Calculated properties

the reaction Rh(Cp)* + O* → Rh(cyclo[CCHCHCHCH])* + OH* on Rh(111) was studied in r2SCAN+rVV10//rev-vdW-DF2 (remark: the same calculation in rev-vdW-DF2 missed its lab check; the slab's lower magnetic state isn't used), where its Ea relative to separately adsorbed reactants equals 1.63 eV. Within RPBE//rev-vdW-DF2, *CH3CH + *O → *CH3C + *OH on Mo(110) is found to have an Ea relative to separately adsorbed reactants of 1.13 eV. *CHCHC(C)O + *O → *CCHC(C)O + *OH on Ru(10-15) was studied in optB88-vdW//rev-vdW-DF2 (remark: the same calculation in rev-vdW-DF2 missed its lab check), where its Ea relative to separately adsorbed reactants equals 1.33 eV. Within rev-vdW-DF2, cyclo[C(CHCH3)CHCHCHCH]* + O* → cyclo[C(CHCH2)CHCHCHCH]* + OH* on Ir(211) (remark: this method missed its lab check) is found to have an Ea relative to separately adsorbed reactants of 1.32 eV.